Computed values

silicon carbide (SiC) [P$\bar{6}$m2, #187]; LDA (remark: doubtful); directional harmonic mean hole mass ⟨1/m$_h$*⟩⁻¹: 0.698 m0; vs expt.: SiC (alpha, wurtzite, P63mc): hole mass 1 m_e (300 K)